First-principles data

defect complex of an oxygen vacancy and an added nitrogen atom near the a-HfO₂/a-SiO₂ heterointerface, 1.2 Å into the amorphous HfO2 from interface 1 by HSE06 (remark: one site in one model; a metastable level; includes a wider rearrangement of the stack; an unsure charge correction; this method missed its lab check) → +3/+2 trap level above the valence band edge of amorphous HfO₂ 1.27 eV
defect complex of an oxygen vacancy and an added hydrogen atom near the a-HfO₂/a-Al₂O₃ heterointerface, 0.1 Å into the amorphous Al2O3 from interface 1 by HISS (remark: one site in one model; a metastable level in HSE06; the passivant doesn't stay bonded at the defect; the same calculation in HSE06 missed its lab check) → +2/+1 trap level above the valence band edge of amorphous HfO₂ 2.55 eV